First-principles data

The (100) facet of Pt6Ag5 (#12) (14.7 Å thick) was studied in DFT (PBEsol), where its vacuum work function equals 5.37 eV. Within r2SCAN meta-GGA, the (110) facet of ScCoCuIn (#216) (8.8 Å thick) (remark: doubtful) is found to have a vacuum work function of 4.01 eV. The (10-10) facet of Ti3Mo3Ge2Si (#189) (12.0 Å thick) was studied in HSE06 hybrid DFT, where its vacuum work function equals 4.23 eV. A (100) film of AgNiO2 (about 10 Å thick (on the ordered crystal's own axes), with Se for the outermost O) was studied in r2SCAN meta-GGA (remark: doubtful), where its vacuum work function equals 4.96 eV.